harmonic transition-state theory on r2SCAN+rVV10//rev-vdW-DF2 predicts that the reaction Al(CH3)I2* → AlI2* + CH3* on Mo(111) (remark: the same calculation in rev-vdW-DF2 missed its lab check on barriers) has a log10 k_fwd (s⁻¹) at 200 °C of 6.9, a log10 k_fwd (s⁻¹) at 300 °C of 7.9, a log10 k_fwd (s⁻¹) at 400 °C of 8.6, a log₁₀(k_−1/s⁻¹), reverse step, per site with θ = 1 for each reacting adsorbate, T = 300 °C of 8.0 and a reactive sticking coefficient at 300 °C (log10) of 0.0. harmonic transition-state theory on optB88-vdW//rev-vdW-DF2 gives the reaction Ru(CH2CHCHCH2)(PhEt)* → Ru(CH2CHCHCH)(PhEt)* + H* on Ru(0001) precovered with 1.3 PhEt per nm² (1.59 nm² cell, PhEt: ethylbenzene) (remark: the same calculation in rev-vdW-DF2 missed its lab check on clean surfaces' barriers; may be too fast, as any rise to the separated fragments isn't counted) a log10 k_fwd (s⁻¹) at 200 °C of 8.9, a log10 k_fwd (s⁻¹) at 300 °C of 9.5, a log10 k_fwd (s⁻¹) at 400 °C of 10.0 and a log10 of the probability of reaction per impinging gas molecule at 300 °C, provided the layer does not block it of 0.0.